## rubidium thulium double tungstate [C2/c]
HSE06 results
remark: 4f levels left out
calculated least direct gap: 5.16 eV

## GeIr2O6 [C2/m]
HSE06 results
calculated least direct gap: 0.98 eV

## Li4Cr2Ti3V3O16 [P1]
r2SCAN+U results
calculated least direct gap: 1.08 eV

## AgAlSiTe4 [I-4]
HSE06 results
calculated least direct gap: 2.43 eV